Calculated properties

Within SevenNet-l3i5 (machine-learned potential), NiPd₅Si₃ (space group I4̄m2) (under uniaxial strain of -1% in the [100] direction) is found to have a volume of 15.3 Å³/atom. SrCuO2 (space group Cmcm) (+3.38% shear strain between [001] and [100]) was studied in PBEsol+DMFT, where its largest lasting moment of a d shell in the paramagnet equals 0.797 μB and its largest instantaneous moment of a d shell equals 0.923 μB. Cr₅Pb (space group Cmmm) was studied in r²SCAN, where its density equals 9.840 g/cm³, its mean distance to the nearest neighbour equals 2.488 Å, its lattice constant a equals 4.115 Å, its lattice constant b equals 9.223 Å, its lattice constant c equals 4.154 Å and its mean distance from the Pb site to its 14 nearest neighbours equals 2.777 Å. Within r2SCAN+SOC, BaMgAg2Au3 (space group C2) is found to have a density of states within about 0.2 eV of the Fermi level of 0.323 states/eV per atom. Within PET-OMat-S (machine-learned potential), PtCuAl₆ (space group P6̄m2) is found to have a formation energy of -0.25 eV/atom. Within SevenNet-0 (machine-learned potential), Bi2VAlO6 (space group P4/mmm) is found to have a lowest optical phonon at the zone centre (negative if imaginary) of -247.9 cm⁻¹. Within OFR2, L12 PtNi₃ (ISPIN = 1) is found to have a density of states within about 0.4 eV of the Fermi level of 2.012 states/eV per atom and an energy relative to the ferromagnetic start of 45.70 meV per Ni atom. Within PET-OMat-S (machine-learned potential), MoP₂ (space group C2/m) (under uniaxial strain of +1.2% in the [001] direction) is found to have a volume of 14.8 Å³/atom. Mg3ZnSe3Te (space group Pmm2) was studied in PBEsol, where its formation energy equals -0.98 eV/atom. Within HSE06+D3(BJ), C₈H₇AsO₂ (space group P2₁) is found to have a mean electron effective mass of 2.54 m_e. Within rev-vdW-DF2, HT-CuCN (space group R3m) (on the lattice of AgCN) is found to have a bulk modulus of 9 GPa. Within PBEsol+DMFT, CrRh2Pb (space group I4/mmm) (on the lattice of CrRh2Sn) is found to have a largest lasting moment of a d shell in the paramagnet of 3.339 μB and a largest instantaneous moment of a d shell of 3.608 μB.